Computed values

[r2SCAN meta-GGA] Ni3In2Te2 [R-3m]: average interband dielectric loss factor ε″ over the 800–2500 nm band = 26
[r2SCAN meta-GGA] Sc₂MgSn₂ [P4/mbm, #127]: average interband dielectric loss factor ε″ over the 800–2500 nm band = 25
[r2SCAN meta-GGA] YMg₂CBi [P4/mmm, #123]: average interband dielectric loss factor ε″ over the 800–2500 nm band = 7.1
[r2SCAN meta-GGA] Rh₃As₂ [P2₁/m, #11]: average interband dielectric loss factor ε″ over the 800–2500 nm band = 27
[r2SCAN meta-GGA] Ag₇Al₂ [P3̄m1, #164]: average interband dielectric loss factor ε″ over the 800–2500 nm band = 9.6
[r2SCAN meta-GGA] ZrRhPdAu [Pmmm, #47]: average interband dielectric loss factor ε″ over the 800–2500 nm band = 13
[r2SCAN meta-GGA] BaAg₆P₂ [P4/mmm, #123]: average interband dielectric loss factor ε″ over the 800–2500 nm band = 20
[r2SCAN meta-GGA] Ni₆Ga₈Si [R3̄, #148]: average interband dielectric loss factor ε″ over the 800–2500 nm band = 16
[r2SCAN meta-GGA] Ba₂SrPt₂ [P4/mbm, #127]: average interband dielectric loss factor ε″ over the 800–2500 nm band = 19
[r2SCAN meta-GGA] Ta₂NiAl₃ [R3̄m, #166]: average interband dielectric loss factor ε″ over the 800–2500 nm band = 31
[r2SCAN meta-GGA] Cu₂Au₆Ge [C2/m, #12]: average interband dielectric loss factor ε″ over the 800–2500 nm band = 42
[r2SCAN meta-GGA] Hf₃GeB [Cmcm, #63]: average interband dielectric loss factor ε″ over the 800–2500 nm band = 27
[r2SCAN+rVV10] La₂SiAs [Cmcm, #63]: average interband dielectric loss factor ε″ over the 800–2500 nm band = 14
[r2SCAN meta-GGA] HfZrZn2In [Amm2]: average interband dielectric loss factor ε″ over the 800–2500 nm band = 28
[r2SCAN meta-GGA] CuZn₃ [Cmcm, #63]: average interband dielectric loss factor ε″ over the 800–2500 nm band = 11
[r2SCAN meta-GGA] Pd₃In₂S₂ [R3̄m, #166]: average interband dielectric loss factor ε″ over the 800–2500 nm band = 30
[r2SCAN meta-GGA] Ru₂Ga [I4/mmm, #139]: average interband dielectric loss factor ε″ over the 800–2500 nm band = 47
[r2SCAN meta-GGA] ZrRhCu [Imm2]: average interband dielectric loss factor ε″ over the 800–2500 nm band = 25
[r2SCAN meta-GGA] DyRh₃Si₂ [P6/mmm, #191]: average interband dielectric loss factor ε″ over the 800–2500 nm band = 30
[r2SCAN meta-GGA] Ba3RhAg [P21/m]: average interband dielectric loss factor ε″ over the 800–2500 nm band = 19
[r2SCAN meta-GGA] La₂Ni₃P₄ [P4̄m2, #115]: average interband dielectric loss factor ε″ over the 800–2500 nm band = 20
[r2SCAN meta-GGA] LaMgCo₂Ge₂ [P4mm, #99]: average interband dielectric loss factor ε″ over the 800–2500 nm band = 22
[r2SCAN meta-GGA] Zr₂CoAl₃ [P6₃/mmc, #194]: average interband dielectric loss factor ε″ over the 800–2500 nm band = 40
[r2SCAN meta-GGA] Sr₂Pd₇ZnP₃ [I4̄m2, #119]: average interband dielectric loss factor ε″ over the 800–2500 nm band = 36